Calculated properties

Task: estimate the ωB97M-V/SMD//B3LYP-D4 result for OH⁻-induced splitting of GeF3-SnH3 (GeSn model cluster) at its Ge–Sn bond under aqueous conditions (explicit solvation by 3 further H2O, 1 mol dm⁻³ etchant, by an associative mechanism) (remark: this method missed its lab check).
Answer: complexation free energy at 25 °C (reactant complex minus separated reactants) 33.3 kJ mol⁻¹, ΔG of the first intermediate (adduct) vs. separated reactants at 25 °C -52.7 kJ mol⁻¹, Gibbs energy of the second transition state relative to the separated reactants (Ge-O forms and Ge-Sn breaks, 25 °C) 51.2 kJ/mol, G(INT2) − G(separated reactants) at 25 °C (bond broken, new group on the center) 40.2 kJ mol⁻¹, G(TS3, H transfer) − G(isolated reactants) at 25 °C 49.3 kJ mol⁻¹ and relative free energy ΔG of the bond-cleaved intermediate Int3 bearing a new group on the centre at 25 °C (separated reactants taken as zero) 45.8 kJ mol⁻¹